compound & case & theory & remark & result \\
\hline
a bilayer of WSSe (Se-W-S from the bottom) on WSSe (S-W-Se from the bottom) in AbA BcB stacking & sites lettered from the bottom, anions in capitals, doped by two symmetric gates, carriers at 300 K, atoms held fixed & rev-vdW-DF2 with spin-orbit coupling & not checked against measurements; rough if the carriers fill a light pocket & Fermi energy minus valence-band-edge energy at a sheet hole density of 3×10¹³ cm⁻² -56 meV; Fermi energy minus valence-band-edge energy at a sheet hole density of 1×10¹³ cm⁻² -20 meV; Fermi energy minus valence-band-edge energy at a sheet hole density of 0.3×10¹³ cm⁻² 15 meV; E$_{F}$ − E$_{CBM}$ at an electron doping of 0.3×10¹³ cm⁻² -48 meV; E$_{F}$ − E$_{CBM}$ at an electron doping of 1×10¹³ cm⁻² -12 meV; E$_{F}$ − E$_{CBM}$ at an electron doping of 3×10¹³ cm⁻² 30 meV \\
3-layer stack of InSe in AbbA BccB AbbA stacking & stacking order: bottom → top, anions: uppercase, doping: symmetric dual gate, carrier temperature: 300 K, geometry: fixed & rev-vdW-DF2 with spin-orbit coupling & not checked against measurements; rough if the carriers fill a light pocket & Fermi energy minus valence-band-edge energy at a sheet hole density of 3×10¹³ cm⁻² 13 meV; Fermi energy minus valence-band-edge energy at a sheet hole density of 1×10¹³ cm⁻² 49 meV; Fermi energy minus valence-band-edge energy at a sheet hole density of 0.3×10¹³ cm⁻² 83 meV; E$_{F}$ − E$_{CBM}$ at an electron doping of 0.3×10¹³ cm⁻² 69 meV; E$_{F}$ − E$_{CBM}$ at an electron doping of 1×10¹³ cm⁻² 148 meV; E$_{F}$ − E$_{CBM}$ at an electron doping of 3×10¹³ cm⁻² 411 meV \\
180°-twisted HfS$_{2}$ bilayer with AbC AcB stacking & stacking order: bottom → top, anions: uppercase, doping: symmetric dual gate, carrier temperature: 300 K, geometry: fixed & DFT (LDA) & not checked against measurements; rough if the carriers fill a light pocket & Fermi energy minus valence-band-edge energy at a sheet hole density of 3×10¹³ cm⁻² -104 meV; Fermi energy minus valence-band-edge energy at a sheet hole density of 1×10¹³ cm⁻² -33 meV; Fermi energy minus valence-band-edge energy at a sheet hole density of 0.3×10¹³ cm⁻² 17 meV; E$_{F}$ − E$_{CBM}$ at an electron doping of 0.3×10¹³ cm⁻² -58 meV; E$_{F}$ − E$_{CBM}$ at an electron doping of 1×10¹³ cm⁻² -24 meV; E$_{F}$ − E$_{CBM}$ at an electron doping of 3×10¹³ cm⁻² 13 meV \\
a 3-layer stack of WSe2 in AbA BcB AbA stacking & sites lettered from the bottom, anions in capitals, doped by two symmetric gates, carriers at 300 K, atoms held fixed & r²SCAN+rVV10 & not checked against measurements; rough if the carriers fill a light pocket & Fermi energy minus valence-band-edge energy at a sheet hole density of 3×10¹³ cm⁻² -72 meV; Fermi energy minus valence-band-edge energy at a sheet hole density of 1×10¹³ cm⁻² -12 meV; Fermi energy minus valence-band-edge energy at a sheet hole density of 0.3×10¹³ cm⁻² 29 meV; E$_{F}$ − E$_{CBM}$ at an electron doping of 0.3×10¹³ cm⁻² -68 meV; E$_{F}$ − E$_{CBM}$ at an electron doping of 1×10¹³ cm⁻² -35 meV; E$_{F}$ − E$_{CBM}$ at an electron doping of 3×10¹³ cm⁻² -2 meV \\
180°-twisted MoSe$_{2}$-on-WSe$_{2}$ bilayer with eclipsed cations and staggered anions (AbA CbC) & site order bottom to top, uppercase = anion, coherently strained layers, symmetric double-gate doping, T$_{el}$ = 300 K, fixed ions & DFT (LDA) & not checked against measurements; rough if the carriers fill a light pocket & Fermi energy minus valence-band-edge energy at a sheet hole density of 3×10¹³ cm⁻² -27 meV; Fermi energy minus valence-band-edge energy at a sheet hole density of 1×10¹³ cm⁻² 16 meV; Fermi energy minus valence-band-edge energy at a sheet hole density of 0.3×10¹³ cm⁻² 52 meV; E$_{F}$ − E$_{CBM}$ at an electron doping of 0.3×10¹³ cm⁻² -70 meV; E$_{F}$ − E$_{CBM}$ at an electron doping of 1×10¹³ cm⁻² -36 meV; E$_{F}$ − E$_{CBM}$ at an electron doping of 3×10¹³ cm⁻² -2 meV \\
two-quintuple-layer α-In$_{2}$Se$_{3}$ slab with stacking sequence AbBcA-BaCcB and both tetrahedral sides turned away from the van der Waals gap & stacking order: bottom → top, anions: uppercase, doping: symmetric dual gate, carrier temperature: 300 K, geometry: fixed & r²SCAN+rVV10 & not checked against measurements; rough if the carriers fill a light pocket & Fermi energy minus valence-band-edge energy at a sheet hole density of 3×10¹³ cm⁻² 22 meV; Fermi energy minus valence-band-edge energy at a sheet hole density of 1×10¹³ cm⁻² 53 meV; Fermi energy minus valence-band-edge energy at a sheet hole density of 0.3×10¹³ cm⁻² 84 meV; E$_{F}$ − E$_{CBM}$ at an electron doping of 0.3×10¹³ cm⁻² 49 meV; E$_{F}$ − E$_{CBM}$ at an electron doping of 1×10¹³ cm⁻² 122 meV; E$_{F}$ − E$_{CBM}$ at an electron doping of 3×10¹³ cm⁻² 326 meV \\
double-layer MoSSe with AbA BcB stacking order and S-terminated outer surfaces (planes S, Mo, Se, Se, Mo, S) & stacking order: bottom → top, anions: uppercase, doping: symmetric dual gate, carrier temperature: 300 K, geometry: fixed & rev-vdW-DF2 & not checked against measurements; rough if the carriers fill a light pocket & Fermi energy minus valence-band-edge energy at a sheet hole density of 3×10¹³ cm⁻² -42 meV; Fermi energy minus valence-band-edge energy at a sheet hole density of 1×10¹³ cm⁻² 6 meV; Fermi energy minus valence-band-edge energy at a sheet hole density of 0.3×10¹³ cm⁻² 43 meV; E$_{F}$ − E$_{CBM}$ at an electron doping of 0.3×10¹³ cm⁻² -73 meV; E$_{F}$ − E$_{CBM}$ at an electron doping of 1×10¹³ cm⁻² -40 meV; E$_{F}$ − E$_{CBM}$ at an electron doping of 3×10¹³ cm⁻² -6 meV \\
a 3-layer stack of BN in Ab Bc Ab stacking & sites lettered from the bottom, anions in capitals, doped by two symmetric gates, carriers at 300 K, atoms held fixed & rev-vdW-DF2 with spin-orbit coupling & not checked against measurements; rough if the carriers fill a light pocket & Fermi energy minus valence-band-edge energy at a sheet hole density of 3×10¹³ cm⁻² -7 meV; Fermi energy minus valence-band-edge energy at a sheet hole density of 1×10¹³ cm⁻² 29 meV; Fermi energy minus valence-band-edge energy at a sheet hole density of 0.3×10¹³ cm⁻² 63 meV \\
3-monolayer MoSe$_{2}$ film with AbA–BcB–CaC stacking order & stacking order: bottom → top, anions: uppercase, doping: symmetric dual gate, carrier temperature: 300 K, geometry: fixed & DFT (LDA) & not checked against measurements; rough if the carriers fill a light pocket & Fermi energy minus valence-band-edge energy at a sheet hole density of 3×10¹³ cm⁻² -67 meV; Fermi energy minus valence-band-edge energy at a sheet hole density of 1×10¹³ cm⁻² -8 meV; Fermi energy minus valence-band-edge energy at a sheet hole density of 0.3×10¹³ cm⁻² 32 meV; E$_{F}$ − E$_{CBM}$ at an electron doping of 0.3×10¹³ cm⁻² -67 meV; E$_{F}$ − E$_{CBM}$ at an electron doping of 1×10¹³ cm⁻² -34 meV; E$_{F}$ − E$_{CBM}$ at an electron doping of 3×10¹³ cm⁻² 1 meV \\